Computed values

ordered Si₀.₅Ge₀.₅ [P3m1], point defect Sn_{Ge} (site 2 of 6), 1 in 18 by PBEsol+D3(BJ) (remark: doubtful: it includes the strain energy of another functional's geometry) → energy of substitution 0.38 eV
AlB2-type YB₂, point defect La_{Y}, 1 in 8 by DFT (LDA) (remark: doubtful: it includes the strain energy of another functional's geometry) → energy of substitution 1.79 eV